Compound & Space group & Functional & Result \\
\hline
Zr2Ti2Cr3N7 & R3m & MACE-MPA-0 (machine-learned potential) & VRH shear modulus G 108.3 GPa; VRH Young's modulus 278.6 GPa; c11 366.2 GPa; c12 152.3 GPa; c13 141.8 GPa; c33 345.3 GPa \\
KInF3 & R-3 & PBEsol & VRH shear modulus G 8.78 GPa; VRH Young's modulus 24.25 GPa; c11 59.78 GPa; c12 36.98 GPa; c13 22.29 GPa; c33 37.47 GPa \\
Mn2FeCo7 & P1 & MEAM (force field) & VRH shear modulus G 48.87 GPa; VRH Young's modulus 135.2 GPa; maximum zone-centre phonon frequency ω_max of the modelled cell 313.7 cm^-1; energy relative to the composition-weighted average of MnFe4 and MnCo4 in their C2/m forms -30.24 meV/atom; ν (Hill average) 0.384; isotropic aggregate V_P 5.508 km s⁻¹ \\
K2YScTe8 & P422 & r2SCAN & VRH shear modulus G 17.95 GPa; VRH Young's modulus 44.85 GPa; energy relative to the composition-weighted average of KScTe4 and KYTe4 in their P4/nbm forms 1.392 meV/atom; ν (Hill average) 0.249; isotropic aggregate V_P 3.250 km s⁻¹; polycrystalline shear wave velocity 1.877 km s⁻¹ \\
Ca3Cu7ZnAg & R-3m & PET-OMAD-S (machine-learned potential) & VRH shear modulus G 30.50 GPa; VRH Young's modulus 80.96 GPa; c11 116.6 GPa; c12 59.10 GPa; c13 52.80 GPa; c33 141.4 GPa \\
Pb4SnS2Se3 & R-3m & SevenNet-0 (machine-learned potential) & VRH shear modulus G 20.15 GPa; VRH Young's modulus 52.72 GPa; c11 72.06 GPa; c12 27.97 GPa; c13 37.94 GPa; c33 59.71 GPa \\
Rh6CuAg7 & Amm2 & MACE-MPA-0 (machine-learned potential) & VRH shear modulus G 47.61 GPa; VRH Young's modulus 126.0 GPa; maximum zone-centre phonon frequency ω_max of the modelled cell 175.8 cm^-1; energy relative to the composition-weighted average of Rh3Cu4 and Rh3Ag4 in their I4/mmm forms 14.04 meV/atom; ν (Hill average) 0.323; isotropic aggregate V_P 4.125 km s⁻¹ \\
Au3Sn4 & C2/m & SevenNet-l3i5 (machine-learned potential) & VRH shear modulus G 6.95 GPa; VRH Young's modulus 20.12 GPa; c11 72.57 GPa; c12 54.44 GPa; c13 62.77 GPa; c33 77.50 GPa \\
La5RuTe4 & I4/m & PET-OMAD-S (machine-learned potential) & VRH shear modulus G 22.47 GPa; VRH Young's modulus 59.02 GPa; c11 113.5 GPa; c12 35.20 GPa; c13 12.96 GPa; c33 125.6 GPa \\
Pd7SnP2Te2 & I4/mmm & PET-OMat-S (machine-learned potential) & VRH shear modulus G 35.27 GPa; VRH Young's modulus 95.46 GPa; c11 150.2 GPa; c12 107.4 GPa; c13 74.38 GPa; c33 165.1 GPa \\
Ba2Ca4AlPb & P-1 & PET-OMat-S (machine-learned potential) & VRH shear modulus G 11.98 GPa; VRH Young's modulus 29.86 GPa; maximum zone-centre phonon frequency ω_max of the modelled cell 207.8 cm^-1; energy relative to the composition-weighted average of BaCa2Al and BaCa2Pb in their Cmcm forms -1.030 meV/atom; ν (Hill average) 0.246; isotropic aggregate V_P 3.211 km s⁻¹ \\
LaH2Cl & R-3m & PET-OMat-S+D3(BJ) (machine-learned potential) & VRH shear modulus G 23.62 GPa; VRH Young's modulus 58.18 GPa; c11 119.2 GPa; c12 28.29 GPa; c13 10.53 GPa; c33 39.43 GPa \\
ordered In0.6Al0.1Ga0.3P & C2 & GFN1-xTB (tight binding) & VRH shear modulus G 30.45 GPa; VRH Young's modulus 79.97 GPa; maximum zone-centre phonon frequency ω_max of the modelled cell 378.7 cm^-1; energy relative to the composition-weighted average of In3Ga2P5 and In3Al2P5 in their I-4m2 forms -10.65 meV/atom; ν (Hill average) 0.313; empirically estimated Vickers hardness 4.598 GPa \\
M'-type lutetium tantalate & - & PBEsol & VRH shear modulus G 70.92 GPa; VRH Young's modulus 183.4 GPa; ν (Hill average) 0.293; isotropic aggregate V_P 4.960 km s⁻¹; polycrystalline shear wave velocity 2.683 km s⁻¹; Debye temperature from elastic wave velocities 391.6 K \\
Hf2ZrNi & P4/mmm & PET-OMat-S (machine-learned potential) & VRH shear modulus G 41.85 GPa; VRH Young's modulus 111.9 GPa; c11 180.3 GPa; c12 74.34 GPa; c13 96.36 GPa; c33 139.8 GPa \\
V2OF4 & C2/c & PET-OMat-S (machine-learned potential) & VRH shear modulus G 34.98 GPa; VRH Young's modulus 88.72 GPa; ν (Hill average) 0.268; isotropic aggregate V_P 5.483 km s⁻¹; polycrystalline shear wave velocity 3.086 km s⁻¹; Debye temperature from elastic wave velocities 440.2 K \\